Simulation summary

* Ba₂YbTaO₆ in Fm-3m: r2SCAN+rVV10 cohesive energy (Ec) 6.67 eV/atom
* tetragonal CsPb2Br5 in I4/mcm: r²SCAN cohesive energy (Ec) 2.97 eV/atom
* Fe₃Al₂Si₄ in Cmcm, on the r2SCAN structure: RPA cohesive energy (Ec) 4.42 eV/atom
* cubic perovskite BaIrO₃: r2SCAN+rVV10 cohesive energy (Ec) 5.45 eV/atom
* cotunnite-type SnCl₂ in Pnma, on the r2SCAN+rVV10 structure: diffusion Monte Carlo cohesive energy (Ec) 3.11 eV/atom [experiment: cohesive energy = 870.6 kJ/mol (standard enthalpy of atomisation at 298 K)]
* FeB-type TiSi in Pnma: r²SCAN cohesive energy (Ec) 5.46 eV/atom
* defect chalcopyrite CdGa2S4 in I-4: r²SCAN cohesive energy (Ec) 3.50 eV/atom
* GaP, on the r2SCAN structure: AFQMC cohesive energy (Ec) 3.76 eV/atom [experiment: cohesive energy = 3.65 eV per atom (zincblende)]
* K₄Si₂₃ clathrate: r2SCAN+rVV10 cohesive energy (Ec) 4.29 eV/atom
* CuAl2-type Zr₂Ni, on the r2SCAN structure: RPA cohesive energy (Ec) 5.68 eV/atom
* LaAu in Pnma: r²SCAN cohesive energy (Ec) 4.57 eV/atom
* Rh₂TiSn in I4/mmm: r²SCAN cohesive energy (Ec) 5.46 eV/atom
* LiF in Fm-3m, on the r2SCAN structure: RPA cohesive energy (Ec) 4.24 eV/atom [experiment: cohesive energy = 849 kJ/mol (298 K, enthalpy of atomization at 25 C)]
* BaMn₂As₂ in I4/mmm: r²SCAN cohesive energy (Ec) 3.84 eV/atom
* rhombohedral Bi2Te3 in R-3m: r²SCAN cohesive energy (Ec) 2.54 eV/atom [experiment: cohesive energy = 2.34 eV per atom (heats of formation)]
* NbS2Cl2 in C2/m: r2SCAN+rVV10 cohesive energy (Ec) 4.39 eV/atom
* LiN₃ in C2/m: r²SCAN cohesive energy (Ec) 4.15 eV/atom
* OsSb2 in Pnnm: r2SCAN+rVV10 cohesive energy (Ec) 4.79 eV/atom
* stannite Cu2ZnGeSe4 in I-42m: r²SCAN cohesive energy (Ec) 3.34 eV/atom
* MnPS3 in C2/m: r2SCAN+rVV10 cohesive energy (Ec) 3.92 eV/atom
* CsSCN in Pnma: r2SCAN+rVV10 cohesive energy (Ec) 4.67 eV/atom
* chalcopyrite MgSiP₂: r²SCAN cohesive energy (Ec) 3.81 eV/atom
* Cr5Si3 in I4/mcm, on the r2SCAN structure: RPA cohesive energy (Ec) 4.15 eV/atom
* D022 NbAl₃: r²SCAN cohesive energy (Ec) 4.78 eV/atom